Simulation summary

At the DFT-HSE06 level, the (Si_C + V_C) complex in C (Fd-3m) shows a binding energy of the complex (Si_C (q = 0) + V_C (q = +1) -> (Si_C-V_C) (q = +1), > 0 is attractive) of 4.30 eV, a binding energy of the complex (Si_C (q = 0) + V_C (q = 0) -> (Si_C-V_C) (q = 0), > 0 is attractive) of 4.94 eV, a binding energy of the complex (Si_C (q = 0) + V_C (q = -1) -> (Si_C-V_C) (q = -1), > 0 is attractive) of 5.75 eV and a binding energy of the complex (Si_C (q = 0) + V_C (q = -2) -> (Si_C-V_C) (q = -2), > 0 is attractive) of 8.27 eV. According to r²SCAN with HSE06 band edges, the point defect Fe_Ga in Ga2Sr3P4 (C2/c) has an emission linewidth at room temperature for hole capture by the -1 charge state of 0.27 eV. According to DFT-HSE06, the point defect Cd_Ga in GaP has a total magnetisation (charge state -1) of 0 μB. At the DFT-r2SCAN level, the (010) Ir3Mo2B5 surface (Imm2) (Ir termination above Mo) shows an electron work function of 4.59 eV. At the DFT-r2SCAN level, the (100) surface of MnRuO4 (I41md) (ending in O over MnRuO2) shows an electron work function of 6.26 eV. According to DFT-HSE06, the (110) BeZnSe2 surface (Pna21) (Se termination above Be, from the bulk band edges) has an IP of 6.33 eV. At the DFT-r2SCAN level, the (001) Na2KP3O9 surface (P-1) (O termination above 2 O) shows a half the trace of the surface stress tensor (tensile positive) of 0.3 N/m. At the DD-RSH-CAM level, Sn on Sb's site in SrSbS2F (P-1) (site 2i at 0.27 0.6 0.63) shows a (+1/0) thermodynamic transition level above the valence band edge of 1.34 eV, a (+1/0) thermodynamic transition level below the conduction band edge of 1.11 eV, a (0/-1) thermodynamic transition level above the valence band edge of 1.45 eV and a (0/-1) thermodynamic transition level below the conduction band edge of 1.00 eV.